rev-vdW-DF2 run on Mo(CO)5(ads) on Si-terminated t-MoSi2(112) with preadsorbed Si (15.7 nm⁻²), in-plane cell area 1.65 nm² (remark: the search may have missed a lower arrangement of the layer; the layer is metastable) finished: nearest-neighbour Mo_ads–Si_surf distance = 2.67 Å, d_max(Mo-C) within the adsorbate = 2.07 Å, d_max(C-O) within the adsorbate = 1.16 Å